Computed values

Compound & Symmetry & Theory & Remark & Top optical phonon [cm⁻¹] \\
\hline
Au3Zn & P-6m2 & optB86b-vdW & without LO-TO splitting & 203 \\